Simulation summary

Within r2SCAN meta-GGA, NbRu2Al (P4/mmm) (-0.5% biaxial strain in the (100) plane) is found to have a lattice constant c of 6.040 Å, a density of 9.220 g/cm³, a mean distance to the nearest neighbour of 2.652 Å, a shortest distance from Al to its first shell of neighbours of 2.642 Å, a longest distance from Al to its first shell of neighbours of 2.642 Å and a strain normal to the (100) plane of 0.366 %.